compound  space group  system  theory  result  experimental value
Ga$_6$AlPSb$_6$  Imm2  -  HISS  calculated band gap 1.3 eV  -
AgNi$_8$In$_3$ intermetallic  R3m  -  DFT-r2SCAN  lattice constant a 4.836 Å; lattice constant c 23.69 Å; density 9.571 g/cm³; mean distance to the nearest neighbour 2.533 Å; shortest distance from Ag to its first shell of neighbours 2.806 Å; longest distance from Ag to its first shell of neighbours 2.914 Å  -
KTaO3  Pm-3m  +2% biaxial strain in the (110) plane  WC  calculated band gap 2.0 eV  unstrained KTaO3 (perovskite, Pm-3m): band gap 3.5 eV (approximate)
gold copper aluminum telluride Au$_2$CuAlTe$_4$  Aem2  P = 1 GPa  DFT (LDA)  calculated band gap 0.0 eV  -